Rh in Fm-3m, in tension along [111], other stresses relaxed by DFT (r2SCAN) (remark: run without spin, though a magnetic state lies lower at the highest stress; past the first instability in r2SCAN) → bond length d of the most stretched Rh–Rh pair at a tensile strain of 25% 3.126 angstrom